DFT results

| crystal | system | functional | remark | relative energy ΔE (vs. monoclinic film) [meV per formula unit] |
|---|---|---|---|---|
| P42/nmc tetragonal ZrO<sub>2</sub>, Sc on 12.5% of cation sites, compensating O vacancies on 3.12% of O sites | epitaxial constraint: polar phase (111), biaxial strain +2%, orientation of lowest energy for this phase, 1 SQS, Zr<sub>28</sub>Sc<sub>4</sub>O<sub>62</sub> | r2SCAN | the same calculation in r2SCAN+rVV10 missed its lab check; the tetragonal cell is distorted, and is tetragonal only on average | -21.6 |
| antipolar orthorhombic (Pbca) Hf0.5Zr0.5O2 with La on 12.5% of the cation sites and compensating vacancies on 3.12% of the O sites | clamped to the polar phase's (001) plane at -2% biaxial strain, in its own lowest orientation, one quasi-random Hf14Zr14La4O62 cell | HSE06 on r2SCAN+rVV10 geometries | not checked against measurements | -20.8 |